Q: What does r2SCAN on HSE06 geometries give for Mg on Zr's site next to Ta on Zr's site in monoclinic ZrO2 (space group P21/c) (charge 0, spin 1/2, about C1 symmetry, nucleus: Zr with 7 O at 2.03 to 2.27 Å, 2.2 Å from the atom with the most spin) (remark: this charge is never the stable one)?
A: The quadrupole interaction constant eQV_zz/h for zirconium-91 is 15.7 MHz and the Voronoi atomic spin population ρ is -0.014 electrons.

Task: estimate the r2SCAN on HSE06 geometries result for the La_Zr-N_O complex in zircon (ZrSiO4) (charge +1, spin 1/2, about C1 symmetry, nucleus: Zr with 7 O at 2.04 to 2.50 Å and 1 N at 2.26 Å, 2.26 Å from the atom with the most spin) (remark: a lower, rearranged state exists).
Answer: quadrupole interaction constant eQV_zz/h for zirconium-91 26.2 MHz and Voronoi atomic spin population ρ 0.003 electrons